First-principles data

Al2Au5 in C2/c by r²SCAN => reflectivity at 589 nm 67.85 %, refractive index at a wavelength of 589 nm 2.203, k (589 nm) 4.141, k (193 nm) 1.534
InAu2Ni2Pd in P3m1 by r²SCAN (remark: doubtful: this method may have relaxed the cell to another structure than the given one) => reflectivity at 589 nm 55.98 %, refractive index at a wavelength of 589 nm 2.390, k (589 nm) 3.198, refractive index at a wavelength of 193 nm 1.430, k (193 nm) 1.725
PtScNS in P4/mmm by r²SCAN (remark: doubtful: two programs disagree under PBEsol) => reflectivity at 589 nm 52.52 %, k (589 nm) 2.600
WNb2HfO10 in P4, external pressure of 10 GPa by HSE06+BSE => reflectivity at 589 nm 15.32 %, refractive index at a wavelength of 589 nm 2.286
Sr4WSnO8 in P4/mmm by GGA-PBEsol => reflectivity at 589 nm 10.02 %, refractive index at a wavelength of 589 nm 1.911, k (589 nm) 0.146, refractive index at a wavelength of 193 nm 2.179, k (193 nm) 0.884
TlSe-type InTe by GGA-PBEsol => reflectivity at 589 nm 53.80 %, refractive index at a wavelength of 589 nm 5.201, k (589 nm) 2.565, refractive index at a wavelength of 193 nm 0.852, k (193 nm) 2.112
antiperovskite InSc3N in Pm-3m, uniaxial strain ∥ [001]: +0.5% by AM05 => reflectivity at 589 nm 52.60 %, refractive index at a wavelength of 589 nm 4.162, k (589 nm) 2.911, refractive index at a wavelength of 193 nm 1.127, k (193 nm) 2.037
Pt4Sr2Si3 in I-4m2, biaxial ε∥ = -1%, (100) plane by GGA-PBEsol => reflectivity at 589 nm 50.53 %, refractive index at a wavelength of 589 nm 2.733, k (589 nm) 2.857, refractive index at a wavelength of 193 nm 1.524, k (193 nm) 1.547
TaTiCo2 in Pmmm, Pmmm order by GGA-PBEsol (remark: doubtful: the cells may be in different spin or electronic states, so their differences needn't come from the stated change) => reflectivity at 589 nm 51.95 %, refractive index at a wavelength of 589 nm 3.830, k (589 nm) 2.924, refractive index at a wavelength of 193 nm 0.935, k (193 nm) 2.577
Ca2Mg5Si3 in P4mm by r²SCAN => reflectivity at 589 nm 47.90 %, refractive index at a wavelength of 589 nm 3.968, k (589 nm) 2.405, refractive index at a wavelength of 193 nm 0.671, k (193 nm) 1.940
Cu2HgSnS2Se2 in P1 by BEEF-vdW => reflectivity at 589 nm 31.87 %, refractive index at a wavelength of 589 nm 3.016, k (589 nm) 1.256, refractive index at a wavelength of 193 nm 2.104, k (193 nm) 1.687
BiCd2SbO6 in R-3, fixed Zn2BiSbO6 cell by G0W0+BSE => reflectivity at 589 nm 15.74 %, refractive index at a wavelength of 589 nm 2.315